With r²SCAN, we obtain for Mn2Rh4AlGe [P4/nmm] a largest atomic moment of 3.84 μB, a magnetisation of 0.98 T, a size of the spin polarisation at Fermi level of 54 % and a lead of parallel spins over the best other order of 89 meV per magnetic atom.
With r²SCAN, we obtain for RbScS2 [R-3m] a net moment of 0.00 μB per atom.
Experiment gives K2Se3 (Cmc21) a density of 3.31 g/cm³ (directly measured, not X-ray density). Calculations on K2Se3 [Cmc21] with HSEsol yield a theoretical least direct gap of 1.65 eV, a density of 3.52 g/cm³ and an energy above competing phases of -33 meV/atom.
With r2SCAN+rVV10, we obtain for LiEuF3 [Pm-3m] a largest atomic moment of 6.85 μB, a magnetisation of 1.49 T and a lead of parallel spins over the best other order of 5 meV per magnetic atom.
With r2SCAN+U+V (U and V by linear response), we obtain for VReF6 [R-3] (element: V) a band gap by r2SCAN+U+V of 4.26 eV.
With r2SCAN+rVV10, we obtain for PtPoO4 [Pnna] a volume of 12.3 Å³ per atom.
With r2SCAN+rVV10, we obtain for PbOsCl6 [R-3] a volume of 25.2 Å³ per atom.
With PBE, we obtain for Be4Al4C5 [R3m] a theoretical least direct gap of 2.47 eV.
Calculations on Bi2Si2O7 [P-1] (spin-restricted) with r²SCAN yield a density of 6.52 g/cm³ and a cohesive energy of 5.34 eV/atom.
With r2SCAN+U, we obtain for inverse trirutile Cr2WO6 [P42/mnm] an energy of formation of -2.32 eV per atom.
With PBE, we obtain for MoBe3 [R-3m] a volume of 9.8 Å³ per atom.
With r²SCAN, we obtain for KZn4As3 [Cmcm] an energy of formation of -0.38 eV per atom.